Computed values

Crystal, Space group, Functional, Remark, Magnetic moment per atom [μB per atom]
zircon-type PaSiO4, -, DFT (r2SCAN), -, 0.0
RbSnF3, "P21/m, monoclinic", rev-vdW-DF2, -, 0.0
BaAu2Se2, "P41212, tetragonal", DFT (r2SCAN), -, 0.0
D022 VNi3, "I4/mmm, tetragonal", DFT (PBE), -, 0.0
CoBrCl, "I212121, orthorhombic", r²SCAN+U+rVV10, -, 0.0
NaCuSe, "F-43m, cubic", DFT (r2SCAN), -, 0.0
LuAgSi, "P-62m, hexagonal", DFT (r2SCAN), -, 0.0
Cs3As, "Fm-3m, cubic", r²SCAN+rVV10, -, 0.0
CoOsIr, "P3m1, trigonal", DFT (PBEsol), -, 0.0
BaSrP2Se6, "Pc, monoclinic", r²SCAN+rVV10, -, 0.0
U4Os7Ge6, "Im-3m, cubic", DFT (r2SCAN), -, 0.4
KFePdF6, "Pnma, orthorhombic", r²SCAN+U, -, 0.0
Mn5Co8Ge3, "Pm-3m, cubic", DFT (r2SCAN), -, 1.4
VOBrCl, "C2, monoclinic", r²SCAN+rVV10, -, 0.0
Zn2GeSe4, I-42m, r²SCAN+rVV10, -, 0.0
C5H10N2Cl2, "Pbcn, orthorhombic", r²SCAN+D4, -, 0.0
Li11Mn5SbO18, "Cc, monoclinic", r²SCAN+U, the magnetic order is undecided, 0.4
CdAsP, "P4322, tetragonal", r²SCAN+rVV10, -, 0.0
NiFeP2S6, "C2, monoclinic", r²SCAN+rVV10, -, 0.0
Cs2NiO3, "Cmme, orthorhombic", r²SCAN+rVV10, -, 0.0
Cs5GdS4, "P42/nmc, tetragonal", DFT (PBE), -, 0.7
CaMg2Sb2, "P-3m1, trigonal", r²SCAN+rVV10, -, 0.0
Mn2FeSb2, "P3m1, trigonal", DFT (r2SCAN), -, 0.0
Cs2HgSnPo4, "C2, monoclinic", r²SCAN+rVV10, -, 0.0